{"compound": "tetragonal TaBiPb2O6", "space_group": "#123", "method": "vdW-DF2", "remark": "doubtful: it includes the strain energy of another functional's geometry", "E_form [eV per atom]": -1.79}
{"compound": "orthorhombic AlInPAs", "space_group": "#31", "method": "optB88-vdW", "remark": "doubtful: it includes the strain energy of another functional's geometry", "E_form [eV per atom]": -0.40}
{"compound": "HfNiB4", "space_group": "Pbam", "method": "GGA-PBE", "E_form [eV per atom]": -0.55}
{"compound": "tetragonal In2BAlN4", "space_group": "#82", "method": "GGA-PBE", "E_form [eV per atom]": -0.37}
{"compound": "orthorhombic Fe5Mn3", "space_group": "#35", "method": "DFT-LDA", "remark": "doubtful: it includes the strain energy of another functional's geometry", "E_form [eV per atom]": 0.07}
{"compound": "trigonal Zn5MgO6", "space_group": "#156", "method": "MACE-MPA-0 (machine-learned potential)", "E_form [eV per atom]": -1.77}
{"compound": "monoclinic V3Bi3N8", "space_group": "#6", "method": "GGA-PBEsol", "remark": "doubtful: it includes the strain energy of another functional's geometry", "E_form [eV per atom]": -0.23}
{"compound": "orthorhombic Ti2HfGeO8", "space_group": "#25", "method": "GGA-PBEsol", "E_form [eV per atom]": -2.89}
{"compound": "monoclinic In3SbP2", "space_group": "#9", "method": "GGA-PBE", "E_form [eV per atom]": -0.17}
{"compound": "rhombohedral MoSeTe", "space_group": "#160", "method": "r2SCAN+D3(BJ)-ATM", "E_form [eV per atom]": -0.50}
{"compound": "monoclinic AlGaN2", "space_group": "#8", "method": "PET-MAD-S 1.6 (machine-learned potential)", "E_form [eV per atom]": -1.16}
{"compound": "trigonal SnCoIn2", "space_group": "#156", "method": "SevenNet-l3i5 (machine-learned potential)", "E_form [eV per atom]": 0.15}
{"compound": "trigonal CrAuTe2", "space_group": "#164", "method": "r²SCAN", "remark": "doubtful: it includes the strain energy of another functional's geometry", "E_form [eV per atom]": -0.16}
{"compound": "monoclinic Mo3WS6Se2", "space_group": "#8", "method": "r2SCAN+D3(BJ)", "E_form [eV per atom]": -0.96}
{"compound": "WO3", "space_group": "Pm-3m", "measured": "formation enthalpy = -843 kJ/mol (ReO3 type)", "method": "GGA-PBE", "E_form [eV per atom]": -2.09}
{"compound": "RbCrF5", "space_group": "P1", "method": "PBE+U", "E_form [eV per atom]": -2.89}
{"compound": "orthorhombic cobalt monoboride (CoB)", "space_group": "#62", "method": "GGA-PBEsol", "E_form [eV per atom]": -0.49}
{"compound": "rhombohedral FeCSe3", "space_group": "#167", "method": "GGA-PBEsol", "E_form [eV per atom]": 0.32}
{"compound": "rhombohedral lanthanum lutetium oxide (LaLuO3)", "space_group": "#167", "method": "MACE-MPA-0 (machine-learned potential)", "E_form [eV per atom]": -3.69}
{"compound": "tetragonal V2Ca3O5F2", "space_group": "#139", "method": "PBE+U", "E_form [eV per atom]": -3.14}
{"compound": "orthorhombic TiHfC2", "space_group": "#59", "method": "GGA-PBEsol", "E_form [eV per atom]": -0.93}
{"compound": "AgInBi2", "space_group": "P-6m2", "method": "MACE-MPA-0 (machine-learned potential)", "E_form [eV per atom]": 0.06}
{"compound": "tetragonal Cr4SeTe3", "space_group": "#99", "method": "vdW-DF-cx", "remark": "not the ground state", "E_form [eV per atom]": 0.07}
{"compound": "hexagonal Ga3In2Sc3", "space_group": "#187", "method": "GGA-PBE", "E_form [eV per atom]": -0.33}